With SevenNet-l3i5+D3(BJ) (machine-learned potential), we obtain for substitutional N on the O site (NO) (site 2 of 6) in MgScTaO$_{5}$ in Amm2, orthorhombic (1/30 substitution) a substitution energy of 4.18 eV.
Calculations on substitutional Hf on the Ta site (HfTa) (site 1 of 3) in Ta$_{3}$Nb$_{2}$C$_{2}$N$_{3}$ in P3m1, trigonal (1/12 substitution) with r²SCAN+SOC (remark: doubtful: it includes the strain energy of another functional's geometry) yield a substitution energy of 0.24 eV.
Calculations on Ge substituting for P in TaPO5 in P4/nmm (1 in 8) with r²SCAN+D3(BJ) yield a substitution energy of 5.23 eV.
Calculations on Ge substituting for Ga in InGa3PSb3 in R3m (1 in 12) with PET-OMat-S (machine-learned potential) yield a substitution energy of 0.75 eV.
With HSE06, we obtain for substitutional Hf on the vanadium site (Hf$_{V}$) in VMo in Pm-3m, cubic (1/16 substitution) a substitution energy of 1.23 eV.
With PBEsol, we obtain for substitutional Sb on the Pb site (SbPb) in Pb$_{2}$Ti$_{3}$O$_{8}$ in P-1, triclinic (1/4 substitution) a substitution energy of 1.04 eV.
Calculations on substitutional Ag on the Au site (AgAu) in MgScPtAu in F-43m, cubic (1/16 substitution) with HSE06 yield a substitution energy of 0.79 eV.
With r²SCAN, we obtain for substitutional O on the S site (OS) in LiSbS in P2$_{1}$/m, monoclinic (1/8 substitution) (remark: doubtful: two programs disagree under PBEsol) a substitution energy of -0.99 eV.
Calculations on substitutional Ga on the Al site (GaAl) (2-fold site) in RhAl$_{3}$ in P4$_{2}$/mnm, tetragonal (1/24 substitution) with PBEsol yield a substitution energy of 0.10 eV.
Calculations on substitutional Co on the Hg site (CoHg) in HgTe in F-43m, cubic (1/16 substitution) with MACE-MPA-0 (machine-learned potential) yield a substitution energy of 1.02 eV.
With WC, we obtain for substitutional Na on the Mg site (NaMg) in K$_{2}$MgC$_{2}$O$_{6}$ in R-3m, rhombohedral (1/4 substitution) (remark: doubtful: it includes the strain energy of another functional's geometry) a substitution energy of 3.18 eV.
With r²SCAN+D3(BJ)-ATM, we obtain for substitutional S on the N site (SN) (next to 6 Y) in YScN$_{2}$ in P-3m1, trigonal (1/24 substitution) a substitution energy of 0.63 eV.
With MACE-MPA-0 (machine-learned potential), we obtain for Pb substituting for Mg in Mg2C3 in Pnnm (1 in 16) a substitution energy of 2.87 eV.
Calculations on substitutional Zn on the Mg site (ZnMg) in CaMgP in I4/mmm, tetragonal (1/10 substitution) with MACE-MPA-0 (machine-learned potential) yield a substitution energy of 0.20 eV.
Calculations on substitutional Ga on the Zn site (GaZn) in Sc$_{2}$ZnO$_{4}$ spinel (1/4 substitution) with optPBE-vdW yield a substitution energy of 0.99 eV.
With PBEsol, we obtain for Li substituting for Si in TiSi2 in P3212 (1 in 18) a substitution energy of 1.98 eV.
Calculations on substitutional Cd on the Bi site (CdBi) in Sr$_{2}$Bi$_{2}$O$_{5}$ in P2$_{1}$/c, monoclinic (1/8 substitution) with r²SCAN+SOC (remark: doubtful: it includes the strain energy of another functional's geometry) yield a substitution energy of 1.70 eV.
With HSE06, we obtain for substitutional Pb on the Mg site (PbMg) (13-fold site) in Mg$_{2}$Ga in P-62m, hexagonal (1/18 substitution) a substitution energy of 0.58 eV.
With HSE06, we obtain for N substituting for O in MgLa2YO in P4/mmm (1 in 6) a substitution energy of 2.63 eV.
Calculations on substitutional Ir on the Co site (IrCo) (site 2 of 4) in Co$_{4}$Si$_{5}$ in P2$_{1}$/m, monoclinic (1/16 substitution) with HSE06 yield a substitution energy of -1.36 eV.
With r²SCAN, we obtain for Co substituting for Ru in TiRu4Al3 in I4/mmm (1 in 16) a substitution energy of 0.43 eV.
Calculations on Li substituting for Ag in CaMgAgGa in F-43m (1 in 8) with optPBE-vdW (remark: doubtful: it includes the strain energy of another functional's geometry) yield a substitution energy of 0.17 eV.
Calculations on substitutional Br on the B site (BrB) in Pt$_{2}$B in P6$_{3}$/mmc, hexagonal (1/8 substitution) with MS-PBEl (remark: doubtful: it includes the strain energy of another functional's geometry) yield a substitution energy of 5.18 eV.
With vdW-DF-C09, we obtain for substitutional N on the O site (NO) in pyrite IrO$_{2}$ (1/16 substitution) (remark: doubtful: it includes the strain energy of another functional's geometry) a substitution energy of 1.50 eV.